Simulation summary

Task: estimate the DFT (r2SCAN) result for AsLaTe (space group Pnma).
Answer: ρ$_{calc}$ 6.54 g/cc, energy relative to competing phases -45 meV/atom and cohesive energy 4.53 eV atom⁻¹

Q: What does r2SCAN+rVV10 give for GdTe$_{6}$U (space group Amm2)?
A: The ρ$_{calc}$ is 7.90 g/cc, the energy relative to competing phases is -5 meV/atom, the cohesive energy is 4.12 eV atom⁻¹ and the density of states at the Fermi energy is 0.34 per eV per atom.

Q: What does r2SCAN+rVV10 give for C$_{3}$FeO$_{3}$S (space group P$\bar{1}$)?
A: The ρ$_{calc}$ is 2.24 g/cc, the energy relative to competing phases is 300 meV/atom and the cohesive energy is 5.62 eV atom⁻¹.

Q: What does r2SCANh give for Ag7Cd4SnGe4S16 (space group P1)?
A: The ρ$_{calc}$ is 4.71 g/cc and the energy relative to competing phases is 57 meV/atom.

Q: What does DFT (r2SCAN) give for Ge$_{16}$Hf$_{15}$Sr (space group Cm) (no spin)?
A: The ρ$_{calc}$ is 10.94 g/cc, the cohesive energy is 5.61 eV atom⁻¹ and the density of states at the Fermi energy is 0.311 per eV per atom.

Task: estimate the DFT (r2SCAN) result for Cu$_{3}$InO$_{6}$ (space group Cmmm).
Answer: ρ$_{calc}$ 6.43 g/cc, energy relative to competing phases 40 meV/atom and cohesive energy 4.00 eV atom⁻¹

Task: estimate the DFT (r2SCAN) result for KO$_{2}$Sb (space group C2/c).
Answer: ρ$_{calc}$ 4.27 g/cc, energy relative to competing phases -38 meV/atom and cohesive energy 3.90 eV atom⁻¹

Q: What does DFT (r2SCAN) give for KGe3As3 (space group Pnma)?
A: The ρ$_{calc}$ is 4.25 g/cc, the energy relative to competing phases is 18 meV/atom and the cohesive energy is 3.26 eV atom⁻¹.

Task: estimate the DFT (r2SCAN) result for MgSe2O5 (space group Pbcn).
Answer: ρ$_{calc}$ 4.06 g/cc, energy relative to competing phases -31 meV/atom and cohesive energy 4.04 eV atom⁻¹

Task: estimate the r2SCAN+rVV10 result for Au$_{3}$Te$_{4}$Ti (space group P$\bar{4}$3m).
Answer: ρ$_{calc}$ 8.18 g/cc, energy relative to competing phases 57 meV/atom, cohesive energy 3.55 eV atom⁻¹ and density of states at the Fermi energy 0.64 per eV per atom

Task: estimate the DFT (r2SCAN) result for BiLiO$_{4}$Si (space group Pnma).
Answer: ρ$_{calc}$ 5.87 g/cc, energy relative to competing phases 42 meV/atom and cohesive energy 5.11 eV atom⁻¹

Task: estimate the DFT (r2SCAN) result for Cd$_{3}$Li$_{3}$Sn (space group P6$_{3}$/m).
Answer: ρ$_{calc}$ 5.81 g/cc, energy relative to competing phases 19 meV/atom, cohesive energy 1.89 eV atom⁻¹ and density of states at the Fermi energy 0.23 per eV per atom

Task: estimate the DFT (r2SCAN) result for AlCuSSe (space group I2$_{1}$2$_{1}$2$_{1}$).
Answer: ρ$_{calc}$ 4.20 g/cc, energy relative to competing phases 9 meV/atom and cohesive energy 4.10 eV atom⁻¹

Task: estimate the hybrid DFT (HSE06) result for MoO$_{32}$Pd$_{23}$Sr$_{8}$ (space group I$\bar{4}$m2).
Answer: ρ$_{calc}$ 7.86 g/cc and energy relative to competing phases 78 meV/atom

Q: What does DFT (r2SCAN) give for cubic scandium oxide?
A: The ρ$_{calc}$ is 3.86 g/cc, the energy relative to competing phases is -895 meV/atom and the cohesive energy is 7.16 eV atom⁻¹.
Experiment gives it a density of 3.88 g/cm³ and a cohesive energy of 7.07 eV per atom (heats of formation).

Q: What does DFT (r2SCAN) give for CuHf$_{5}$Sb$_{3}$ (space group P6$_{3}$/mcm)?
A: The ρ$_{calc}$ is 12.16 g/cc, the energy relative to competing phases is -22 meV/atom, the cohesive energy is 5.36 eV atom⁻¹ and the density of states at the Fermi energy is 0.42 per eV per atom.